Calculated properties

Rb<sub>2</sub>Na<sub>2</sub>Cu<sub>2</sub>SbP [Pm]; r2SCANh (remark: doubtful: it includes the strain energy of another functional's geometry); excess enthalpy over a mechanical mixture of P21/m RbNaCuP and P21/m RbNaCuSb: 2.247 meV/atom